| compound | system | functional | remark | result |
|---|---|---|---|---|
| amorphous InGaZnO4 of low density (5.53 g/cm³) | O atom (bonded to 3 In and 1 Zn; 2.91 Å from the defect) at an O vacancy holding one H (charge -1; as H on metal; the missing O was bonded to 3 In and 1 Ga; nearest metals Zn at 1.4 Å, In at 1.8 Å, In at 2.3 Å, Ga at 3.0 Å and Ga at 3.5 Å) | HSE06 on r2SCAN geometries | such values missed their lab check; a learned potential made the glass; metals trap two of the electrons, and in HSE06 such forms are almost never as stable as charge +1; includes a lasting rearrangement of the glass | quadrupole coupling C_Q of ¹⁷O 3.76 MHz |
| amorphous In-Ga-Zn oxide (In:Ga:Zn = 3:2:1) | O atom (bonded to 2 In and 1 Zn; 3.80 Å from the defect) at an O vacancy holding two H (charge +2; as one H on metal and a hydroxyl; the missing O was bonded to 2 In and 1 Zn; nearest metals In at 1.9 Å, Zn at 2.3 Å, In at 2.6 Å, Ga at 2.9 Å and Ga at 3.3 Å) | r2SCAN | such values missed their lab check; a learned potential made the glass | quadrupole coupling C_Q of ¹⁷O 6.26 MHz; field-gradient asymmetry η 0.47 |
| amorphous multicomponent oxide with In, Ga and Zn cations in a mole ratio of 2:2:1 | O atom (bonded to 1 In, 1 Ga and 2 Zn at 1.90 to 2.21 Å), defect-free quenched configuration #6 | r2SCAN with semicore states | such values missed their lab check; a learned potential made the glass | quadrupole coupling C_Q of ¹⁷O 2.93 MHz |
| amorphous In-Ga-Zn oxide (In:Ga:Zn = 4:1:1) | O atom (bonded to 3 In; 2.52 Å from the defect) at an O vacancy holding one H (charge -1; as H on metal; the missing O was bonded to 4 In; nearest metals In at 1.8 Å, In at 2.0 Å, In at 2.6 Å, In at 2.8 Å and In at 3.4 Å) | HSE06 on r2SCAN geometries | such values missed their lab check; a learned potential made the glass; it may ionize in a larger cell; metals trap two of the electrons, and in HSE06 such forms are almost never as stable as charge +1 | quadrupole coupling C_Q of ¹⁷O 5.05 MHz |